{"compound": "Ba2Bi2O5", "space_group": "P21/c", "method": "HSE06 hybrid DFT", "theoretical energy band gap [eV]": 2.93}
{"compound": "Tm5Te8", "space_group": "R-3m, #166", "method": "r²SCAN+rVV10", "volume per atom [Å3/atom]": 33.4}